Calculated properties

ScHfAs (Pmm2) | DFT-LDA | volume 18 Å³ per atom
Ti4SiBi2 (I4/mcm) | MACE-MPA-0 (machine-learned potential) | volume 19 Å³ per atom
LuSbO4 (P4/nbm) | r2SCAN meta-GGA | volume 12 Å³ per atom
AgCdY10 (I4/mmm) | HSE06 hybrid DFT | volume 31 Å³ per atom
Cu5Ni (Amm2) | r2SCAN meta-GGA | volume 11 Å³ per atom
RuWTa4 (P4/mmm) | PET-OMat-S (machine-learned potential) | volume 17 Å³ per atom
ordered Hf0.5Zr1.5Pd (P4mm) | PET-OMAD-S (machine-learned potential) | volume 19 Å³ per atom
NiFe3Mn (I4mm) | DFT (PBEsol) | volume 11 Å³ per atom